{"formula": "V₁₁Ga₂Al₃", "sg": "P-4m2, #115", "xc": "GGA-PBE", "ρ [g/cc]": 5.82, "energy relative to the most stable decomposition products [meV/atom]": 1, "E_coh [eV/atom]": 4.86, "electronic DOS g(EF) [per eV per atom]": 1.36}